Task: estimate the GGA-PBEsol result for PbZn₇S₇Se (space group P3m1, trigonal).
Answer: conduction-band effective mass 0.93 m₀